At the r2SCAN level, Na2PaNpO6 (P21/c) shows a site moments (Np) of 1.79 μB. At the r2SCAN level, V2Ni3Ir4 (C2/m) shows a site moments (V) of -0.22 μB. According to r2SCAN, Cs5PaF9 (Cmc21) has a site moments (Pa) of 0.82 μB. At the r2SCAN level, Y2Ru2Zn (Immm) shows a site moments (Ru) of 0.25 μB. At the r2SCAN level, Mn5Rh (Cmmm) shows a site moments (Rh) of 0.11 μB. According to r2SCAN+rVV10, CrSCl (Pmmn) has a site moments (Cr) of 2.76 μB and a site moments (S) of -0.11 μB. According to r2SCAN+rVV10, Rb3La3US8 (R-3m) has a site moments (U) of 1.89 μB. At the r2SCAN level, YNiRu2B (P4/mmm) shows a site moments (Ni) of 0.15 μB and a site moments (Ru) of 0.18 μB. At the r2SCAN+U level, CoPuO4(OH)2 (P-1) shows a site moments (Co) of 2.95 μB and a site moments (Pu) of 1.16 μB. According to r2SCAN, TiFe4Pt (F-43m) has a site moments (Ti) of -1.01 μB, a site moments (Fe) of 2.67 μB and a site moments (Pt) of 0.37 μB. According to r2SCAN+U, Mg30NiAlO32 (P4/mmm) has a site moments (Ni) of 0.92 μB. At the r2SCAN+U level, ZnVF5 (P21/c) shows a site moments (V) of 1.51 μB.